Calculated properties

Q: What does MS2 give for Hf$_{2}$Ta$_{4}$Si$_{3}$Ge in Amm2, #38 (remark: doubtful: it includes the strain energy of another functional's geometry)?
A: The alloy formation enthalpy from the P4/mbm parent compounds HfTa$_{2}$Si$_{2}$ and HfTa$_{2}$Ge$_{2}$ is 0.052 meV per atom.